Calculated properties

## HfxTi1−xS3 (x = 0.5) [P2_1/m, No. 11], random solid solution
r²SCAN+rVV10 results
volume per atom: 19.6 Å³/atom